Calculated properties

| Crystal | Space group | Theory | Formation energy [eV per atom] |
|---|---|---|---|
| GaB₃N₂P₂ | P-6m2 | rev-vdW-DF2 | 0.11 |
| MoP | Fm-3m | PET-OMat-S (machine-learned potential) | 0.01 |